First-principles data

Within B2GP-PLYP-D3(BJ)//ωB97X-D3(BJ), gaseous RhF(OH)⁺ (triplet, cation of: fluoro(hydroxo)rhodium) (remark: the singlet is spin-contaminated, so the true gap is probably about twice this) is found to have an electronic energy of the singlet state with respect to the triplet state of 0.31 eV.
gaseous IrCp (name: (cyclopentadienyl)iridium) was studied in PBE0-D3(BJ)//ωB97X-D3(BJ) (remark: the singlet is spin-contaminated, so the true gap is probably about twice this), where its electronic energy of the singlet state with respect to the triplet state equals 0.31 eV.
gaseous RhCl4⁻ (triplet, anion of: rhodium tetrachloride) was studied in ωB97M-V//ωB97X-D3(BJ), where its electronic energy of the singlet state with respect to the triplet state equals 0.19 eV.